{"compound": "C₂H₃AgClN", "space_group": "P2₁/m", "system": "at 1.5 GPa", "method": "PBEsol+D3", "volume [Å³ per atom]": 11}